Calculated properties

monoclinic InB3As4 (Cm); DFT-HSE06; V/N: 17 Å³/atom
ScOBr (Imma); r2SCAN+D3(BJ); volumetric mass density: 3.819 g/cm^3; average nearest-neighbor distance: 2.253 Å; lattice parameter along the a axis: 3.984 Å; b-axis lattice constant: 5.440 Å; unit cell dimension c: 11.30 Å; mean O-site bond distance (CN = 3): 2.009 Å
V9Ti2Re (Cmmm), +3% biaxial strain in the (010) plane, other dimensions held; DFT-HSE06; average DOS within approximately ±0.4 eV of the Fermi level: 1.047 states/eV per atom; energy difference ΔE with respect to the unstrained lattice: 31.22 meV/atom; average of the two in-plane principal stresses (tension taken as positive): 11.04 GPa
tetragonal CsNaHgSe2 (I-4m2); WC; Debye temperature ΘD from the average sound velocity: 154.8 K
monoclinic W2Nb2Si3Ge (Pm); mBEEF; average DOS within approximately ±0.2 eV of the Fermi level: 0.452 states/eV per atom
orthorhombic ordered AlP0.8As0.2 (Imm2); r2SCAN+D3(BJ) (remark: doubtful: it includes the strain energy of another functional's geometry); formation enthalpy: -0.7 eV/atom
monoclinic ScTaO4 (C2/m); DFT-HSE06; min. optical phonon freq. at Γ (imag. as negative): 73.11 cm-1
tetragonal Ta2Al (I4/mmm); DFT-r2SCAN; volumetric mass density: 12.44 g/cm^3; average nearest-neighbor distance: 2.827 Å; lattice parameter along the a axis: 3.421 Å; unit cell dimension c: 8.870 Å; mean Al-site bond distance (CN = 10): 2.862 Å; vs expt.: Ta2Al (P42/mnm): density = 12.774 g/cm³ (X-ray)
trigonal CsZnBiF6 (P312), biaxial ε∥ = -0.5%, (10-10) plane; MACE-MPA-0 (machine-learned potential); energy difference ΔE with respect to the unstrained lattice: 0.100 meV/atom; average of the two in-plane principal stresses (tension taken as positive): -0.142 GPa
tetragonal Ti5Ag3 (P-4m2); EAM (force field) (remark: without LO-TO splitting); maximum zone-center phonon frequency (no LO-TO splitting): 373 cm-1
monoclinic In2Ti2O7 (C2/m), biaxial ε∥ = -3%, (001) plane; MACE-MPA-0 (machine-learned potential); min. optical phonon freq. at Γ (imag. as negative): 93.11 cm-1
tetragonal NaLaVO4 (P4/nmm), -2.25% axial strain in the [001] direction; DFT-PBEsol (remark: not the ground state); V/N: 12 Å³/atom
tetragonal Cs2O8IBr (I-4m2); DFT-r2SCAN; lattice parameter along the a axis: 5.875 Å; unit cell dimension c: 14.76 Å; volumetric mass density: 3.915 g/cm^3; average nearest-neighbor distance: 1.938 Å; minimum first-shell coordination distance d_min of I: 1.774 Å; longest I–neighbour distance in the first coordination sphere: 1.774 Å
cubic WRu2Zn (Fm-3m), under 10 GPa pressure; HISS; V/N: 13 Å³/atom
tetragonal Rh2PtAl3 (P4/mmm); LAK; formation enthalpy: -1.1 eV/atom
monoclinic Pb2Ti3O8 (C2/m), biaxial ε∥ = +1.5%, (010) plane; MN15-L; calculated lowest direct band-gap energy E_dir: 2.557 eV